DFT results

We ran transition-state theory on r²SCAN+rVV10 on the reaction SiH4(g) → SiH3* + H* (dissociative adsorption) at the two atoms of one dimer (bare Si and bare Si) on clean Si(001)-2×1, calculated in a cell of four dimers (1.18 nm² cell) (remark: this method missed its lab check on barriers) and found that its log10 of the rate of crossing the barrier in s⁻¹ (from the gas at 1 Torr, per free site, 400 °C) is 3.8, its log10 of the rate of crossing the barrier in s⁻¹ (from the gas at 1 Torr, per free site, 600 °C) is 3.6, its log10 of the rate of crossing the barrier in s⁻¹ (from the gas at 1 Torr, per free site, 800 °C) is 3.5, its log10 of the rate of crossing the barrier in s⁻¹ (from the gas at 1 Torr, per free site, 1000 °C) is 3.5, its log10 of the rate constant of crossing the barrier in s⁻¹ (from the adsorbed state, 400 °C) is 10.4 and its log10 of the rate constant of crossing the barrier in s⁻¹ (from the adsorbed state, 600 °C) is 10.7.
When the ligand transfer O* + SOCl2 → O-SOCl* + Cl*, which hands Cl to a top Si atom (originally bonded to 4 O) on amorphous SiO2 bearing 1.4 free OH groups per nm² (1.45 nm² supercell) is calculated with transition-state theory on rev-vdW-DF2//r²SCAN+rVV10 (remark: not checked against measurements; one patch of a glass that a learned potential made; the barrier may be largely the molecule's release from another site; the site is in a strained three-membered ring; the surface is metastable, as it has a lower form), the log10 of the rate of crossing the barrier in s⁻¹ (from the gas at 1 Torr, per free site, 150 °C) is -10.8, the log10 of the rate of crossing the barrier in s⁻¹ (from the gas at 1 Torr, per free site, 250 °C) is -8.7, the log10 of the rate of crossing the barrier in s⁻¹ (from the gas at 1 Torr, per free site, 350 °C) is -7.2, the log10 of the rate constant of crossing the barrier in s⁻¹ (from the adsorbed state, 150 °C) is -4.8, the log10 of the rate constant of crossing the barrier in s⁻¹ (from the adsorbed state, 250 °C) is -1.3 and the log10 of the rate constant of crossing the barrier in s⁻¹ (from the adsorbed state, 350 °C) is 1.0.
When the ligand transfer F* + Si(CH3)4 → CH3* + SiF(CH3)3, which hands CH3 to a top Hf atom (originally bonded to 5 F and 3 O) on fluorine-terminated m-HfO2(-111) with a F surface density of 18.3 nm⁻² (1.31 nm² supercell) is calculated with transition-state theory on r²SCAN+rVV10 (remark: this method missed its lab check on barriers; a higher saddle may lie on the way; other bonds change too; the products lie above the transition state; the starting site has a lower form; the surface is metastable, as it has a lower form), the log10 of the rate of crossing the barrier in s⁻¹ (from the gas at 1 Torr, per free site, 150 °C) is -14.3, the log10 of the rate of crossing the barrier in s⁻¹ (from the gas at 1 Torr, per free site, 250 °C) is -11.5, the log10 of the rate of crossing the barrier in s⁻¹ (from the gas at 1 Torr, per free site, 350 °C) is -9.5, the log10 of the rate constant of crossing the barrier in s⁻¹ (from the adsorbed state, 150 °C) is -7.8, the log10 of the rate constant of crossing the barrier in s⁻¹ (from the adsorbed state, 250 °C) is -4.2 and the log10 of the rate constant of crossing the barrier in s⁻¹ (from the adsorbed state, 350 °C) is -1.8.
When the reaction PH3(g) → PH2* + H* (dissociative adsorption) at the two atoms of one dimer (bare Ge and bare Ge) on clean Si(001)-(2×1) with the top three layers replaced by Ge (2.36 nm² supercell) is calculated with transition-state theory on r²SCAN+rVV10 (remark: this method missed its lab check on barriers), the log10 of the rate of crossing the barrier in s⁻¹ (from the gas at 1 Torr, per free site, 400 °C) is 2.9, the log10 of the rate of crossing the barrier in s⁻¹ (from the gas at 1 Torr, per free site, 600 °C) is 2.8, the log10 of the rate of crossing the barrier in s⁻¹ (from the gas at 1 Torr, per free site, 800 °C) is 2.8, the log10 of the rate of crossing the barrier in s⁻¹ (from the gas at 1 Torr, per free site, 1000 °C) is 2.8, the log10 of the rate constant of crossing the barrier in s⁻¹ (from the adsorbed state, 400 °C) is 5.9 and the log10 of the rate constant of crossing the barrier in s⁻¹ (from the adsorbed state, 600 °C) is 7.3.